Computed values

crystal & space group & functional & result \\
\hline
Bi$_{12}$Ir$_4$Sr & #204 & r2SCAN+rVV10 & interband part of Im ε(ω) at a photon energy of 0.5 eV 39; interband part of Im ε(ω) at a photon energy of 0.75 eV 17; interband part of Im ε(ω) at a photon energy of 1 eV 23; interband part of Im ε(ω) at a photon energy of 1.25 eV 28; interband part of Im ε(ω) at a photon energy of 1.5 eV 37; interband part of Im ε(ω) at a photon energy of 2 eV 33 \\
CrRh2 & I4/mmm & r2SCAN meta-GGA & wavelength of the dip in R(λ) 460 nm; dip reflectivity R$_{dip}$ 65 % \\
BaPdZnIn2 & P4/nmm & r2SCAN meta-GGA & real part ε$_1$ of the complex permittivity for 633 nm light -13; ε″(633 nm) 14 \\
AlO$_8$RbS$_2$ & #12 & r2SCAN shifted to the HSE06 gap & static index of refraction (electronic only) 1.55; optical dielectric constant 2.40; refractive index at a wavelength of 589 nm 1.56; zero-frequency electronic birefringence Δn(0) 0.018; 589 nm birefringence 0.019; ν$_d$ 92 \\